Calculated properties

Task: estimate the DFT (PBEsol) result for the planar-constrained layered hexagonal phase of AlN with 2.08% of the cations replaced by Mg and 2.08% of the anions by O (fully relaxed Al47MgN47O supercell, one special quasi-random structure) (remark: not checked against measurements).
Answer: relative energy (wurtzite phase = 0) 174.4 meV per formula unit

Task: estimate the r2SCAN meta-GGA result for layered hexagonal GaN alloyed with In (50% of the cation sublattice), flat layers imposed (fully relaxed Ga24In24N48 supercell, one special quasi-random structure) (remark: not checked against measurements).
Answer: relative energy (wurtzite phase = 0) 379.8 meV per formula unit

Q: What does DFT (PBEsol) give for (Mg, Ti)-codoped AlN in the rocksalt structure (12.5% and 12.5% of cation sites, respectively) (fully relaxed Al36Mg6Ti6N48 supercell, one special quasi-random structure) (remark: the same calculation in r2SCAN+rVV10 missed its lab check)?
A: The relative energy (wurtzite phase = 0) is 57.3 meV per formula unit.

Q: What does r²SCAN+rVV10 give for cation-deficient rocksalt ZnO with 4.17% In and 2.08% compensating vacancies on the cation sublattice (fully relaxed Zn45In2O48 supercell, one special quasi-random structure) (remark: this method missed its lab check)?
A: The relative energy (wurtzite phase = 0) is 109.1 meV per formula unit.

Task: estimate the HSE06 on r²SCAN+rVV10 geometries result for rock salt GaN with Zn on 12.5% of the cation sites and Hf on 12.5% of the cation sites (stress-free, one quasi-random Ga36Zn6Hf6N48 cell) (remark: the same calculation in r2SCAN+rVV10 missed its lab check).
Answer: relative energy (wurtzite phase = 0) 647.1 meV per formula unit

Q: What does r²SCAN+rVV10 give for cubic rocksalt (B1) ZnO with 8.33% beryllium substitution on the cation sublattice (fully relaxed Zn44Be4O48 supercell, one special quasi-random structure) (remark: this method missed its lab check)?
A: The relative energy (wurtzite phase = 0) is 221.4 meV per formula unit.

Task: estimate the DFT-LDA result for nitrogen-deficient layered hexagonal Al0.75Sc0.25N (no buckling allowed) with Zn at a cation fraction of 12.5% compensated by vacancies at 4.17% of the nitrogen positions (fully relaxed Al30Sc12Zn6N46 supercell, one special quasi-random structure) (remark: not checked against measurements).
Answer: relative energy (wurtzite phase = 0) 41.2 meV per formula unit

Q: What does r2SCAN meta-GGA give for sphalerite-structure AlN:Sc (41.7 at.% of cations) (fully relaxed Al28Sc20N48 supercell, one special quasi-random structure) (remark: not checked against measurements)?
A: The relative energy (wurtzite phase = 0) is 113.3 meV per formula unit.

Q: What does r²SCAN+rVV10 give for sphalerite-structure GaN:B (8.33 at.% of cations) (fully relaxed Ga44B4N48 supercell, one special quasi-random structure) (remark: not checked against measurements)?
A: The relative energy (wurtzite phase = 0) is 10.9 meV per formula unit.

Q: What does HSE06 on r²SCAN+rVV10 geometries give for zinc and titanium co-doped zinc blende GaN, 16.7 at.% Zn and 16.7 at.% Ti on the cation sublattice (fully relaxed Ga32Zn8Ti8N48 supercell, one special quasi-random structure) (remark: not checked against measurements)?
A: The relative energy (wurtzite phase = 0) is 6.6 meV per formula unit.

Q: What does HSE06 on r²SCAN+rVV10 geometries give for (Ca, Zr)-codoped GaN in the rocksalt structure (4.17% and 4.17% of cation sites, respectively) (fully relaxed Ga44Ca2Zr2N48 supercell, one special quasi-random structure) (remark: the same calculation in r2SCAN+rVV10 missed its lab check)?
A: The relative energy (wurtzite phase = 0) is 802.0 meV per formula unit.

Q: What does r²SCAN+rVV10 give for rs-Al0.75Sc0.25N doped with 4.17 cation% Be and 4.17 anion% O (fully relaxed Al34Sc12Be2N46O2 supercell, one special quasi-random structure) (remark: this method missed its lab check)?
A: The relative energy (wurtzite phase = 0) is 172.6 meV per formula unit.